| formula | space group | system | functional | remark | ionization potential [eV] | expt. |
|---|---|---|---|---|---|---|
| wurtzite GaN | P63mc | (11-20) surface, 8.0 Å film | WC | - | 5.80 | GaN (P63mc): ionisation energy 7.5 eV (p-type; sum of electron affinity and band gap) |
| Sn3Ge5S4Se4 | Pm | sheet, 2 layers | rev-vdW-DF2 | doubtful | 4.90 | - |
| Sn2SO | - | sheet | r²SCAN+rVV10 | doubtful | 5.38 | - |
| chalcopyrite GaAlP2(110) slab | - | 9.6 Å film | HSE06@PBE | - | 5.98 | - |